DFT results

YBiV2O8 (I-4m2, #119) was studied in mBEEF, where its energy of mixing from BiVO4 and YVO4 in the I41/amd structure equals 4.116 meV/atom.